DFT results

When a vacant O site at the (110)-oriented 180° domain wall in tetragonal-phase PbTiO₃ (a and b fixed to the SrTiO₃ lattice, q = +2, defect site (0.5, 0.5, 0) in the paraelectric reference cell, 91 Å² of wall per defect) is calculated with PBEsol on r²SCAN+rVV10 geometries (remark: not checked against measurements), the barrier for the same area of wall without the defect is 0.330 eV.